Calculated properties

Calculations on the point defect Zr_{Nb} in orthorhombic TaNb2W4Mo in No. 47 (1/8 substitution) with PBEsol yield a substitution energy of 0.6 eV.
Calculations on the point defect Zn_{Fe} in tetragonal Ba3Fe2SnO9 in No. 123 (1/4 substitution) with r2SCAN+rVV10 (remark: doubtful: it includes the strain energy of another functional's geometry) yield a substitution energy of 1.4 eV.
Calculations on the point defect W_{Sb} (site 2 of 2) in hexagonal GeSb4Te7 in No. 164 (1/16 substitution) with rVV10 yield a substitution energy of 2.0 eV.
With BEEF-vdW, we obtain for the point defect Sb_{Ge} in pyrochlore Lu2Ge2O7 in No. 227 (1/8 substitution) (remark: doubtful: it includes the strain energy of another functional's geometry) a substitution energy of 2.3 eV.